Simulation summary

formula  space group  method  volume [Å³ per atom]
Ru₂CeP₂  I4/mmm  SevenNet-l3i5 (machine-learned potential)  16